{"formula": "gaseous AlMe2(CH2SiMe3)", "case": "name: dimethyl(trimethylsilylmethyl)aluminium", "xc": "ωB97M-V//ωB97X-D3(BJ)", "change in the cation's energy on relaxing from the neutral's geometry [eV]": -0.83}
{"formula": "gaseous SnO2", "case": "name: tin dioxide", "xc": "ωB97M-V//ωB97X-D3(BJ)", "change in the cation's energy on relaxing from the neutral's geometry [eV]": -0.23, "change in the anion's energy on relaxing from the neutral's geometry [eV]": -1.03}
{"formula": "gaseous BF3(OMe2)", "case": "name: (dimethyl ether)trifluoroboron", "xc": "ωB97M-V//ωB97X-D3(BJ)", "change in the cation's energy on relaxing from the neutral's geometry (the cation is in loosely held pieces) [eV]": -1.78}
{"formula": "gaseous BH3(AsH3)", "case": "name: (arsine)trihydridoboron", "xc": "ωB97M-V//ωB97X-D3(BJ)", "change in the cation's energy on relaxing from the neutral's geometry [eV]": -1.53}
{"formula": "gaseous Ta(OMe)4", "case": "name: tetramethoxotantalum", "xc": "ωB97M-V//ωB97X-D3(BJ)", "change in the cation's energy on relaxing from the neutral's geometry [eV]": -2.03, "change in the anion's energy on relaxing from the neutral's geometry [eV]": -0.47}
{"formula": "gaseous MoO2(Me-amd)2", "case": "name: bis(N,N'-dimethylacetamidinato)dioxomolybdenum", "xc": "ωB97M-V//ωB97X-D3(BJ)", "change in the cation's energy on relaxing from the neutral's geometry [eV]": -0.38}
{"formula": "gaseous CuHCl", "case": "name: chlorohydridocopper", "xc": "ωB97M-V//ωB97X-D3(BJ)", "change in the cation's energy on relaxing from the neutral's geometry (the cation is rearranged) [eV]": -3.69, "change in the anion's energy on relaxing from the neutral's geometry [eV]": -0.01}
{"formula": "gaseous MoO2ClBr", "case": "name: bromochlorodioxomolybdenum", "xc": "ωB97M-V//ωB97X-D3(BJ)", "change in the cation's energy on relaxing from the neutral's geometry [eV]": -0.31, "change in the anion's energy on relaxing from the neutral's geometry [eV]": -0.61}